Simulation summary

zincblende GaAs, nearest-neighbor C_{As}–H_{i} pair, charge 0, atom: As with 4 Ga at 2.40 to 2.48 Å, 3.5 Å from the defect by PBEsol ΔSCF on r2SCAN geometries (remark: such values missed their lab check; one k-point can split like atoms by about 0.3 eV) => As 3d core-level binding energy shift from the defect-free crystal 0.17 eV